First-principles data

formula & symmetry & system & method & remark & result \\
\hline
Ni3Ge4 & C2/m & (001) surface, 9.3 Å film & HSE06 & - & work function φ 4.5 eV \\
VWFe2 & P4/mmm & (110) surface, 3.9 Å film & PBEsol & doubtful & average nearest-neighbor distance 2.349 Å; film thickness measured between the outermost atomic centers 2.460 Å; smallest interatomic separation 2.308 Å \\
Ta6WC7 & C2/m & - & SevenNet-0 (machine-learned potential) & - & volume per atom 11 A^3/atom \\
YAP (AlO$_3$Y) & - & (0 0 1)-oriented surface, 10.3 Å slab & HSE06 & - & average nearest-neighbor distance 1.946 Å; film thickness measured between the outermost atomic centers 9.533 Å; smallest interatomic separation 1.796 Å \\
AlCuRu & F$\bar{4}$3m & - & r2SCAN & - & enthalpy of formation 0.2 eV/atom \\
AgGeSc & P$\bar{6}$m2 & aluminum-for-germanium substitution, 1-in-12 replacement & HSE12s & - & density of states within about 0.4 eV of the Fermi energy 0.207 states/eV per atom \\
Ta2VN3 & P-6m2 & F substituting for N (next to 6 Ta), 1 in 12 & PBEsol & - & substitution energy 2.9 eV \\
AlPtSr$_2$ & R3m & (11$\bar{2}$0)-oriented surface, 8.7 Å slab & PBEsol & - & work function φ 3.1 eV \\
Al$_6$Fe & Cmcm & silicon-for-aluminum substitution (site 1 of 3), 1-in-24 replacement & HSE06 & - & substitution energy 0.4 eV \\
As$_2$Hf$_6$Mn & P$\bar{6}$2m & - & PBEsol+SOC & - & magnetization M 0.1 μB per atom \\
Be$_3$S$_2$Te$_2$Zn & Cmm2 & - & LDA & doubtful: it includes the strain energy of another functional's geometry & energy of mixing ΔE$_{mix}$ (reference states: Be$_3$ZnTe$_4$ and Be$_3$ZnS$_4$, both in space group P$\bar{4}$3m) 88.05 meV atom⁻¹ \\
Mg2SSe & I-42d & - & rSCAN & - & calculated minimum direct band gap 3.549 eV \\
Cr$_2$Mo$_3$N$_4$Nb$_2$W & I4mm & - & PBEsol & - & density of states within about 0.4 eV of the Fermi energy 0.506 states/eV per atom; spin polarization around the Fermi energy 18.91 %; maximum atom-resolved spin moment 1.894 μB; energy of mixing ΔE$_{mix}$ (reference states: NbMo$_2$CrN$_2$ and NbW$_2$CrN$_2$, both in space group P4mm) -3.851 meV atom⁻¹ \\
Mg$_4$N$_4$V & P$\bar{4}$3m & carbon-for-nitrogen substitution, x_C = 6.25% & PBEsol & - & density of states within about 0.4 eV of the Fermi energy 0.301 states/eV per atom; spin polarization around the Fermi energy 72.70 %; total spin magnetic moment of the cell 3 μB; maximum atom-resolved spin moment 0.909 μB \\
Ba3CaRu2O9 & P63/mmc & - & r2SCAN+rVV10 & not the ground state & calculated largest eigenvalue gap in the neighborhood of the Fermi level 0.761 eV; calculated electronic gap between occupied and empty levels 0.761 eV \\
α-MoB2 & P6/mmm & - & mBEEF & - & density of states within about 0.4 eV of the Fermi energy 0.475 states/eV per atom \\